SiNF (space group Pmn21), at 300 K / r²SCAN+rVV10 / cubic forces at classical thermal displacements percent of harmonic: 12 / four phonon percent of heat carrying phonons scattering: 16 / tunnelling percent of conductivity: 0.00
CaLa₂HfO₆ (space group P2₁/c), at 300 kelvin / r2SCAN meta-GGA / cubic forces at classical thermal displacements percent of harmonic: 15 / four phonon percent of heat carrying phonons scattering: 17 / tunnelling percent of conductivity: 19